Calculated properties

* gaseous GeH3(tBu): PBE0-D3(BJ) permanent electric dipole moment 0.84 D, E_HOMO -7.67 eV, theoretical HOMO/LUMO gap, ΔE_H-L 7.39 eV, E_ZPVE 378.5 kJ/mol, standard entropy S° at 298 K 354 J/(mol K), strongest IR band position (harmonic) 2130 1/cm
* gaseous ReO2Cl3, name: trichlorodioxorhenium: ωB97M-V without VV10//ωB97X-D3(BJ) net dipole moment 0.22 D
* pair of neutral Pd and Ta atoms in vacuum, lowest electronic state found, positive if the Ta end is positive: scalar-relativistic r²SCAN dipole at 1.5 Å internuclear separation 1.22 D, dipole at 1.6 Å internuclear separation 1.39 D, dipole at 1.8 Å internuclear separation 1.76 D, dipole at 2 Å internuclear separation 1.87 D, dipole at 2.2 Å internuclear separation 1.61 D
* gaseous RuHF4: ωB97X-D3(BJ) net dipole moment 0.58 D
* pair of neutral Si and I atoms in vacuum, lowest electronic state found, positive if the I end is positive: scalar-relativistic r²SCAN dipole at 0.6 Å internuclear separation 2.34 D, dipole at 0.7 Å internuclear separation 2.59 D, dipole at 0.8 Å internuclear separation 3.62 D, dipole at 0.9 Å internuclear separation 3.79 D, dipole at 1 Å internuclear separation 3.58 D, dipole at 1.1 Å internuclear separation 3.27 D
* pair of neutral K and Tl atoms in vacuum, lowest electronic state found, positive if the Tl end is positive: scalar-relativistic r²SCAN dipole at 0.7 Å internuclear separation -2.69 D, dipole at 0.8 Å internuclear separation -2.12 D, dipole at 0.9 Å internuclear separation -2.38 D, dipole at 1 Å internuclear separation -3.14 D, dipole at 1.1 Å internuclear separation -4.10 D, dipole at 1.2 Å internuclear separation -5.01 D
* gaseous AuCl(PH3), name: chloro(phosphine)gold: ωB97M-V without VV10//ωB97X-D3(BJ) net dipole moment 7.55 D
* gaseous HfCl3F: ωB97X-D3(BJ) net dipole moment 0.04 D